With HSE06, we obtain for a trigonal BaV$_2$F$_6$(11-20) slab (P-31m) (5.5 Å thick layer) (remark: not the ground state) a calculated VBM–CBM gap of 2.77 eV.
Calculations on triclinic Pb$_4$S$_3$Se (P-1) with HSE12s yield a calculated largest eigenvalue gap in the neighborhood of the Fermi level of 0.725 eV and a calculated occupied-unoccupied gap of 0.725 eV.